{"compound": "In8RuP6As3", "space_group": "Cm", "system": "middle pair", "method": "PBE", "remark": "doubtful: it includes the strain energy of another functional's geometry", "E(pair) − E(isolated defects) [eV]": -0.264}
{"compound": "3C-SiC", "space_group": "#216", "system": "Si-site Ga (Ga_Si), 1 in 27", "method": "HSE06", "remark": "doubtful", "total spin moment ms of the cell [μ_B]": 0.250, "maximum site-projected spin moment [μ_B]": 0.023}
{"compound": "Zn4S3Se", "space_group": "#156", "system": "(11-20) surface plane, 3.8 Å film", "method": "revPBE", "calculated Eg (direct) [eV]": 3.307}
{"compound": "MoCo2B4", "system": "(001)-cut slab, about 12 Å thick, with Fe for the outermost Co", "method": "PBEsol", "DOS within ~0.2 eV of EF [states/eV per atom]": 0.351, "spin polarisation in the vicinity of the Fermi level [%]": -15.24, "maximum site-projected spin moment [μ_B]": 1.516}